Computed values

Hf2PtZn [Amm2, No. 38] | r²SCAN (remark: metallic, and in good metals electrons carry most of the heat) | bulk over shear modulus 2.66 | longitudinal sound speed 4.07 km/s | transverse sound speed 2.04 km/s | mean sound speed 2.29 km/s | Debye temperature 258 K | minimum lattice thermal conductivity 0.65 W/(m K)
BaAg3Au [I4mm, No. 107] | r²SCAN | states at Fermi level with spin-orbit coupling 0.30 per eV per atom
La2Pt3GaSn4 [P-4m2, No. 115] | r²SCAN | field gradient Vzz (La) -4.51 ×10²¹ V/m² | field gradient's asymmetry (La) 0.87 | quadrupole coupling size (La) 22.5 MHz | highest NQR line (La) 4.43 MHz | field gradient Vzz (Ga) -8.66 ×10²¹ V/m² | field gradient's asymmetry (Ga) 0.00
RbLiBeH4 [P2_1/m, No. 11] | r²SCAN | mean Bader charge (Rb) 0.81 e | mean Bader charge (Li) 0.89 e | mean Bader charge (Be) 1.61 e | mean Bader charge (H) -0.83 e
Sc6Mg2CO [Fm-3m, No. 225] | r²SCAN | states at the Fermi level 0.77 per eV per atom
Hg2PBr [Pmma] | r2SCAN+rVV10 | hole mass (along b) 0.17 m_e | hole mass (along a) 1.6 m_e | hole mass (along c) 28 m_e
FeGa2Se4 [P-42m, No. 111] | r²SCAN | gap slope with pressure 22.9 meV/GPa | calculated gap slope with log volume -1.08 eV | calculated least direct gap slope with log volume -2.26 eV | log moment slope with log volume 0.09 | hydrostatic bulk modulus 47.2 GPa
La2CuAuAl6 [P4mm] | r²SCAN | resistivity times mean free path along worst axis 28.0 ×10⁻¹⁶ Ω m²